{"compound": "Na2US3", "space_group": "C2/m", "method": "PBEsol", "formation energy [eV/atom]": -1.3}